r²SCAN+rVV10 gives aluminum phosphorus oxide glass (Al₀.₈P₀.₂O₁.₇) (remark: a learned potential made the glass) a material density of 2.854 g cm⁻³, an elastic modulus (E) of 108.836 GPa, an average cation coordination of 4.373, a mean nearest-neighbour bond distance of 1.746 Å and a formation energy per atom (E_form) of -3.029 eV atom⁻¹.

r²SCAN+rVV10 gives amorphous Ge15Se75Te10 (remark: a learned potential made the glass; this method failed its lab check; its conductivities tend to be low) a κ_AF at room temperature of 0.128 W/(m·K) and a thermal diffusivity a (T = 300 K) of 0.102 mm²/s.